First-principles data

We ran DFT-HSE06 on an Y atom occupying a Ga lattice site (Y<sub>Ga</sub>) in gallium nitride (neutral charge state) (remark: from a small supercell, whose images affect the defect strongly) and found that its smallest eigenvalue of the on-site force-constant matrix of Y is 18.3 eV/Å², its on-site force constant of Y along the intermediate principal axis is 22.0 eV/Å² and its maximum principal value of the onsite force-constant tensor Φ<sub>ii</sub> of the yttrium atom is 22.0 eV/Å². We ran DFT (LDA) on Sc,Nb-codoped polar orthorhombic HfO<sub>2</sub> (Pca2₁) with 12.5% Sc and 12.5% Nb on the cation sites (at zero stress, single quasirandom Hf<sub>24</sub>Sc<sub>4</sub>Nb<sub>4</sub>O<sub>64</sub> supercell without domain walls, tensor axes: 1 long axis, 3 along P (P = 0 in fluorite)) (remark: not checked against measurements) and found that its elastic constant C<sub>44</sub> is 91 GPa, its elastic constant C<sub>55</sub> is 96 GPa and its elastic constant C<sub>66</sub> is 138 GPa. We ran transition-state theory on optB88-vdW//r2SCAN+rVV10 on 2,2,6,6-tetramethyl-3,5-heptanedione (enol) adsorbed on bare Cu(111) surface (1.48 nm² slab cell, gas phase at 10 Pa) (remark: not checked against measurements) and found that its log10 θ<sub>eq</sub> of the intact molecule at 250 °C, neglecting reactions is -4.5. When Sc+Ta co-substituted ZrO<sub>2</sub> with the tetragonal P42/nmc structure (cation-site fractions: 3.12% Sc, 3.12% Ta) (zero stress, one Zr<sub>30</sub>ScTaO<sub>64</sub> special quasirandom structure (SQS)) is calculated with DFT-HSE06 (remark: the same calculation in r2SCAN+rVV10 missed its lab check; functionals disagree widely), the ⟨ε^S⟩, static relative permittivity is 74.1, the minimum principal value of the static relative permittivity tensor at fixed strain is 19.1, the intermediate principal static dielectric constant (strain-clamped) is 84.2 and the largest eigenvalue of the static dielectric tensor at fixed strain is 119.2. We ran PBE0-D3(BJ) on r2SCAN+rVV10 geometries on the reaction Si-H + H2O → Si-OH + H2 of one molecule with one Si-H bond in amorphous SiC:H dielectric whose H atomic fraction is 42% (represented by Si<sub>40</sub>C<sub>44</sub>H<sub>60</sub>) (single 1.48 Å bond chosen as typical, d(Si–H) = 1.48 Å and d(Si–C) = 1.87, 1.89, 1.90 Å at the attacked Si, leaving H coordinated to 1 Si) (remark: the same calculation in r2SCAN+rVV10 missed its lab check on reaction energies; the glass is a bond-switching model) and found that its net reaction energy (zero at infinitely separated molecule and glass, byproduct evolved as free gas, exothermic negative) is -0.58 eV. We ran r2SCAN on HSE06 geometries on the complex formed by a N atom occupying an O lattice site and an O vacancy (N<sub>O</sub>–V<sub>O</sub>) in argutite (germania) (charge +2, spin 1/2, about C2v symmetry, nucleus: O with 3 Ge at 1.76 to 1.90 Å, 2.99 Å from the atom with the most spin, mean of 2 alike) (remark: in a test radical the isotropic part was over 25% off the all-electron value) and found that its ¹⁷O A<sub>iso</sub> is 1.06 MHz and its electron–nuclear dipolar coupling constant T for ¹⁷O (A∥ = A<sub>iso</sub> + 2T) is -0.12 MHz. When hcp Ru (11-22)[1-100] symmetric tilt grain boundary containing Cu (0.95 nm² per solute atom) is calculated with DFT-r2SCAN (remark: not checked against measurements; the host has moments that may be an artifact), the ΔE<sub>seg</sub>,FS from substitutional bulk Ru, minimum-energy site on either fracture surface, negative if bound is -1.21 eV. We ran HSE06 on r2SCAN+rVV10 geometries on Ta in place of Li at the 180° domain wall on (11-20) in R3c LiNbO3 (the Y wall, charge +4, defect at (0.25, 0.25, 0.25) of the non-polar parent's rhombohedral cell, one defect per 82 Å² of wall) (remark: not checked against measurements; a well on the path isn't counted; uncorrected for its images' field, which can attract the wall) and found that its E<sub>a</sub> for the wall step through the defect, easier direction is 1.398 eV, its harder-direction activation barrier for a domain-wall step across the defect is 1.401 eV, its overall DW propagation barrier across the defect site (easier direction) is 1.444 eV and its ΔE<sub>barrier</sub> for the DW to pass the defect, overall, harder direction is 1.518 eV. When AlHCl adsorbed on Ni(111) is calculated with optB88-vdW//rev-vdW-DF2 (remark: the same calculation in rev-vdW-DF2 missed its lab check; some starts fell apart, so it may be short-lived), the formation energy relative to Al(s) and HCl(g) is -2.39 eV. We ran ωB97M-V//ωB97X-D3(BJ) on the gas-phase dissociative ionization e⁻ + GaMe3(CO) → GaMe3 + CO⁺ + 2 e⁻ (remark: not checked against measurements) and found that its thermochemical threshold at 0 K is 14.37 eV. We ran DFT-HSE06 on a C dangling bond (backed by three Si) near the interface of SiO2 on the polar faces of 4H-SiC (model 4) (0.8 Å into the 4H-SiC from interface 2, the C face, (000-1), of 4H-SiC against SiO2, total charge 0, reaction: C• + H2 → C-H + H) (remark: one path at one site in one model; the reactants have a lower arrangement; this method missed its lab check) and found that its barrier for the forward reaction is 0.12 eV. We ran DD-RSH-CAM on an Er atom occupying a Zr lattice site (Er<sub>Zr</sub>) in zirconium dioxide in Pca2<sub>1</sub> (remark: this method missed its lab check; 4f levels left out) and found that its transition level ε(+/-) measured from the VBM is 1.52 eV and its transition level ε(+/-) measured down from the CBM is 4.95 eV. When a Ga atom (bonded to 5 O; to 4 O without the defect; 2.36 Å from the defect) at interstitial H (charge -1; as a hydroxyl; nearest metals Ga at 2.4 Å, Zn at 2.6 Å, In at 3.0 Å, Ga at 3.1 Å and Zn at 3.3 Å) in amorphous In-Ga-Zn-O (In:Ga:Zn = 1:3:2) is calculated with DFT-r2SCAN (remark: not checked against measurements; a learned potential made the glass; metals trap two of the electrons, and in HSE06 such forms are almost never as stable as charge +1; includes a lasting rearrangement of the glass; without the cell's charged background, about 0.2 eV higher per unit of positive charge; with the core hole its sign may differ), the Ga 1s BE shift (initial state only) vs. mean Ga BE of the defect-free film is 0.14 eV and the initial-state chemical shift of the Ga 1s XPS binding energy from the same atom's defect-free value is 0.39 eV. We ran PBEsol ΔSCF on r2SCAN+rVV10 geometries on a C atom (bonded to N and 2 C; C-N 1.35 Å, C-C 1.40 to 1.41 Å) of intact adsorbed benzotriazole on Al<sub>2</sub>O<sub>3</sub>(0001) (α phase, clean surface) (at a coverage of 0.73/nm²) (remark: its lab check passed, but had no case like this) and found that its C 1s XPS peak position on a binding-energy scale zeroed at the adsorbate-free surface's vacuum level and calibrated with one measured line is 291.36 eV. We ran DFT (LDA) on w-Ga<sub>0.75</sub>Sc<sub>0.25</sub>N:Y with Y at 4.17% of cation sites (zero stress, one Ga<sub>34</sub>Sc<sub>12</sub>Y<sub>2</sub>N<sub>48</sub> special quasirandom structure (SQS)) (remark: not checked against measurements) and found that its k_t² is 10.1 %. We ran ωB97M-V//ωB97X-D3(BJ) on PF<sub>3</sub>⁺ formation by elimination of neutral IrH(PF<sub>3</sub>)<sub>2</sub> from gas-phase IrH(PF<sub>3</sub>)<sub>3</sub>⁺ (remark: not checked against measurements) and found that its reaction energy for dissociation at 0 K is 5.30 eV.